Calculated properties

Calculations on Ag2CdGeTeSe3 (space group Cm) with a search for surface states (r²SCAN+rVV10) (remark: may differ on a face or cut of like energy; a learned potential puts a cut that couldn't be used 0.07 J/m² lower; a narrow gap among heavy atoms, without spin-orbit coupling) yield a calculated band gap narrowing due to unoccupied surface states of 0.00 eV, a calculated extent of occupied surface states into the band gap of 0.00 eV and a calculated energy range of the band gap covered by surface states of 0.00 eV.